Task: estimate the r2SCAN on HSE06 geometries result for Rh on Zn's site in wurtzite ZnO (P63mc) (charge 0, spin 3/2, about C3v symmetry, nucleus: Zn with 4 O at 1.96 to 1.98 Å, 3.27 Å from the atom with the most spin, mean of 6 alike).
Answer: ⁶⁷Zn electric quadrupole coupling e²qQ/h -2.74 MHz and Voronoi spin population of the atom 0.007 electrons